DFT results

Calculations on Ge segregant at the Σ3 (111)[1-10] STGB in bcc Mo (solute on the roomiest Mo site, 0.69 nm² of boundary per solute atom) with DFT-r2SCAN (remark: this method missed its lab check) yield an E_seg relative to a substitutional site in bulk Mo (negative if bound) of -0.48 eV.